First-principles data

According to r2SCAN+rVV10 shifted to the HSE06 gap, K2HoScTe4 (P2/m) has a refractive index along c* at a wavelength of 589 nm of 2.67, a RI at 589 nm (along b) of 3.14 and a n (E ∥ a, λ = 589 nm) of 3.16.

According to r2SCAN+rVV10 shifted to the HSE06 gap, BaLu2Te4 (barium lutetium telluride) (Pnma, #62) has a n (E ∥ a, λ = 589 nm) of 3.06, a RI at 589 nm (along b) of 3.19 and an index of refraction along c at a wavelength of 589 nm of 3.13.